{"formula": "cubic Cu2O", "sg": "Pn-3m", "case": "Cl-Zn pair (Cl_O–Zn_Cu), minimum-energy configuration at every charge state", "xc": "DFT-HSE06", "remark": "the supercell may bias an open shell's anisotropy; not checked against measurements", "ε(+1/0) − E_VBM at ΔV/V = -1.5% (hydrostatic) [eV]": 0.567, "ε(+1/0) − E_VBM at ΔV/V = +1.5% (hydrostatic) [eV]": 0.861, "(+1/0) transition level above the valence band maximum under -2% biaxial (001) in-plane strain, for the lowest-energy orientation [eV]": 0.710, "(+1/0) transition level above the valence band maximum under +2% biaxial (001) in-plane strain, for the lowest-energy orientation [eV]": 0.719, "CTL (+1/0) from the valence band edge at -1% strain, [110] uniaxial loading, most favourable orientation [eV]": 0.663, "CTL (+1/0) from the valence band edge at +1% strain, [110] uniaxial loading, most favourable orientation [eV]": 0.671}
{"formula": "amorphous oxide of Ga and Zn in the atomic ratio 1:1", "case": "O atom (bonded to 1 Ga and 2 Zn at 1.82 to 2.00 Å), non-defective cell, melt-quench realization 6", "xc": "DFT-r2SCAN", "remark": "such values missed their lab check; a learned potential made the glass", "NQCC C_Q for ¹⁷O [MHz]": 5.41, "η (EFG)": 0.85}
{"formula": "α-Al2O3", "sg": "R-3c", "case": "Zn on Al's site next to interstitial H, net spin 2 μB at charge +2 and 1 μB at charge +1", "xc": "HISS + one-dimensional multiphonon theory with HSE06 coupling", "remark": "it has rearranged away from the named sites; one vibration describes it poorly; such values missed their lab check badly, and real capture can be far faster", "direct multiphonon-emission cross section for valence-band hole capture at 300 K, q = +1 [cm²]": 7.4e-20}
{"formula": "periodic (001) heterostructure of alternating SrTiO3 and LaScO3 perovskite layers", "case": "1+1 cation planes per period, relaxed, P1c1, axes of the pseudocubic cell with a ≤ b", "xc": "r2SCAN+rVV10", "remark": "not checked against measurements", "unit-cell edge length a [Å]": 3.982, "lattice constant b [Å]": 3.982, "c-axis lattice constant [Å]": 3.970, "volume per formula unit [Å^3]": 62.96, "average cation–anion–cation bond angle between linked octahedra [deg]": 158.1, "largest cell-angle deviation Δθ_max from 90° [deg]": 0.1}
{"formula": "Ge(100)-(2×1), with one Cl on each dimer atom", "case": "one impact of a neutral 25 eV Ar atom, incident along the normal, aimed at a point 0.1 Å from the highest atom, which is Cl, on a line that passes 0.10 Å from Cl 2.0 Å above the top and 0.69 Å from Ge at the top, slab at 0 K, depths below the host's highest atom, negative above it", "xc": "r2SCAN molecular dynamics", "remark": "one trajectory, not a mean", "potential energy change at 70.6 fs [eV]": 7.29, "potential energy change at 99.7 fs [eV]": 12.46, "potential energy change at 129.7 fs [eV]": 13.14, "potential energy change at 171.7 fs [eV]": 18.11, "potential energy change at 465.7 fs [eV]": 12.85}
{"formula": "β-Si3N4(0001) surface with 6.0 NH2/nm² and 6.0 NH/nm²", "case": "reaction N-Zr(C5H5)(NMe2)2* + NH3 + NH3 → N-Zr(C5H5)(NH2)(NMe2)* + HNMe2 + NH3 (co-reactant's ligand exchange; following N-H* + ZrCp(NMe2)3 → N-Zr(C5H5)(NMe2)2* + HNMe2; the grafted Zr is bonded to one NH of the surface), cell area 1.50 nm²", "xc": "r2SCAN+rVV10", "H-N distance at the transition state (a bond that the reaction forms, shorter of two) [Å]": 1.11, "H-N distance at the transition state (a bond that the reaction forms, longer of two) [Å]": 1.44, "saddle-point distance R(Zr···N) of the bond formed in the reaction [Å]": 2.32, "interatomic N-H distance at the TS for the shorter of two bonds that break [Å]": 1.19, "interatomic N-H distance at the TS for the longer of two bonds that break [Å]": 1.58, "saddle-point distance R(Zr···N) of the bond broken in the reaction [Å]": 2.39}
{"formula": "single Pd atom adsorbed on monolayer MoTe2", "case": "not reacted with the substrate", "xc": "rev-vdW-DF2", "remark": "the same calculation in r2SCAN+rVV10 missed its lab check", "single-atom adsorption strength relative to the gas-phase atom (higher = more strongly bound) [eV]": 2.52}
{"formula": "cubic Y2O3", "case": "Al-Al pair (Al_Y–Al_Y), charge -1, spin 1/2, on the Y site with 6 O at a mean 2.28 Å and the Y site with 6 O at a mean 2.28 Å, about C1 symmetry, nucleus: Y with 6 O at 2.21 to 2.41 Å, with the most spin", "xc": "DFT-HSE06", "net spin within the atom's Voronoi cell [electrons]": 0.198, "s contribution to the site's PAW-sphere spin magnetisation [electrons]": 0.011, "site-projected net spin of p character (PAW sphere) [electrons]": 0.032, "d-orbital spin population in the atom's PAW sphere [electrons]": 0.084, "f component of the site's PAW-sphere spin magnetisation [electrons]": 0.004}
{"formula": "F on O's site in amorphous In-Ga-Zn oxide (In:Ga:Zn = 2:1:2)", "case": "mean over sites", "xc": "DD-PBE0 + transition-state theory with r2SCAN prefactors", "remark": "a learned potential made the glass; not checked against measurements; a lower hop is often missed; one hop doesn't show how mobile it is", "log₁₀(k/s⁻¹) for the lowest-barrier F hop to another site, q = +1, 100 °C": -6.7, "log₁₀(k/s⁻¹) for the lowest-barrier F hop to another site, q = +1, 250 °C": -1.0, "log₁₀(k/s⁻¹) for the lowest-barrier F hop to another site, q = +1, 400 °C": 2.2}
{"formula": "the reaction AlH2I* → AlHI* + H* on Al-terminated D023-ZrAl3(110)", "xc": "harmonic transition-state theory on optB88-vdW//rev-vdW-DF2", "remark": "the same calculation in rev-vdW-DF2 missed its lab check on barriers", "log10 of the rate constant of the forward reaction in s⁻¹ at 200 °C": 9.7, "log10 of the rate constant of the forward reaction in s⁻¹ at 300 °C": 10.4, "log10 of the rate constant of the forward reaction in s⁻¹ at 400 °C": 10.9, "300 °C reverse rate constant per site at unit coverages, log10(k/s⁻¹)": 11.9, "log10 of the reactive uptake coefficient per gas-surface collision at T = 300 °C": 0.0}
{"formula": "adsorbate-free Pd(111) surface", "case": "ordered monolayer of the carboxylic acid C19H38O2 (R-COOH → RCOO* + ½ H2, R = octadecyl), packing density 4.36 molecules/nm², 2 per supercell", "xc": "rev-vdW-DF2", "remark": "not checked against measurements; r2SCAN+rVV10's magnetism here may be an artefact", "ΔE_rxn per molecule (vs uncoated surface + gas, negative if favourable) [eV]": -1.78, "areal reaction energy ΔE/A (uncoated surface and gas as reference, ΔE < 0 favorable) [eV/nm²]": -7.8, "bare-substrate work function [eV]": 5.57}
{"formula": "decomposition of chemisorbed or physisorbed HfBr2 to surface-bound HfBr and Br on Hf/N-terminated HfN(100)", "xc": "harmonic transition-state theory on optB88-vdW//rev-vdW-DF2", "remark": "the same calculation in rev-vdW-DF2 missed its lab check on barriers", "log10 of the rate constant of the forward reaction in s⁻¹ at 200 °C": 1.4, "log10 of the rate constant of the forward reaction in s⁻¹ at 300 °C": 3.4, "log10 of the rate constant of the forward reaction in s⁻¹ at 400 °C": 4.7, "300 °C reverse rate constant per site at unit coverages, log10(k/s⁻¹)": 9.9}